TaNb₇ intermetallic (Immm)
functional: HSE
average volume per atom: 17.9 A^3/atom

Ta₄Co intermetallic (Ibam)
functional: MACE-MPA-0 (machine-learned potential)
softest optical mode frequency at q = 0 (negative if unstable): -37.53 cm-1

C₂H₁₂Ga₂N₂ (P2₁/c)
functional: HSE06+D3(BJ)
computed band-gap energy: 6.06 eV

CrTiNbN₃ (chromium titanium niobium nitride) (P3m1)
functional: LDA
computed band-gap energy: 0.00 eV

La₂CoNiC (lanthanum cobalt nickel carbide) (P4/mmm)
functional: optB88-vdW
ΔH_f: -0.28 eV atom⁻¹

Rh₆SnPb intermetallic (C2/m), atomic ordering with Cmmm symmetry
functional: GGA-PBEsol
mean density of states in a window of roughly ±0.4 eV centred on E_F: 1.103 states/eV per atom

dreyerite (bismuth vanadate)
functional: r²SCAN
conduction-band effective mass: 1.31 m_0

Zn7S3Se4 (Imm2), -1% biaxial strain in the (001) plane
functional: HSE
computed band-gap energy: 2.57 eV

PbMgS₂ (lead magnesium sulfide) (I4̄2d)
functional: GGA-PBEsol
ΔH_f: -0.82 eV atom⁻¹

Np₂Rh₂Sn intermetallic (P4/mbm)
functional: PET-OMat-S (machine-learned potential)
ΔH_f: -0.39 eV atom⁻¹

PbHfS₃ (lead hafnium sulfide) (R3̄), sheared by +2.25% between the [112̄0] and [0001] axes
functional: BLYP
computed direct gap E_g,dir: 1.779 eV

GeTe₃ (P4/mmm)
functional: HSE
remark: doubtful
mean density of states in a window of roughly ±0.2 eV centred on E_F: 0.296 states/eV per atom
⟨v_F⟩: 14.62 10⁵ m/s

AuSbO₂ (P6₃/mmc)
functional: MACE-MPA-0 (machine-learned potential)
compression modulus: 74 GPa

GdYIn₂Al₄ intermetallic (P4/mmm)
functional: r2SCAN+SOC
magnetic moment: 0.88 μB per atom

IrGe₄ (iridium germanide) (P3₁21), -4.5% (0001) biaxial strain
functional: LDA
mean density of states in a window of roughly ±0.4 eV centred on E_F: 0.255 states/eV per atom

MgMnCoPt intermetallic (P4̄2m), +1% (100) biaxial strain
functional: r²SCAN
cell length c: 6.235 Å
mass density: 9.709 g/cc
average nearest-neighbour interatomic distance: 2.603 Å
shortest Mn–neighbor distance in the first coordination shell: 2.552 Å
longest center-to-vertex distance in the Mn coordination polyhedron: 3.274 Å
strain perpendicular to the (100) plane: -1.237 %

Ta₈Hg intermetallic (I4/mmm)
functional: r2SCAN-L
mean density of states in a window of roughly ±0.2 eV centred on E_F: 0.815 states/eV per atom

Pt₂FeNi₂Si₂ (platinum iron nickel silicide) (C2/m), parallel spin configuration
functional: HISS
computed band-gap energy: 0.00 eV

LiSr₂AgO₄ (lithium strontium silver oxide) (P4/mmm)
functional: HSE
conduction-band effective mass: 0.95 m_0

La₄ScSbSe₂ (P2/m)
functional: GGA-PBEsol
mass density: 6.170 g/cc
average nearest-neighbour interatomic distance: 3.036 Å
lattice parameter a: 6.741 Å
b-axis lattice constant: 4.249 Å
cell length c: 8.726 Å
β angle of the conventional unit cell: 108.6 deg

Na2IrF6 (P-31m), +0.5% biaxial strain in the (0001) plane
functional: HSE
magnetic moment: 0.11 μB per atom

BaLaPSe (R3m)
functional: LAK
computed direct gap E_g,dir: 1.568 eV

FeHf₂Si₂ (iron hafnium silicide) (Immm)
functional: GGA-PBEsol
ΔH_f: -0.85 eV atom⁻¹

YPd₄Cu₂In intermetallic (R3̄m)
functional: HSE
computed band-gap energy: 0.00 eV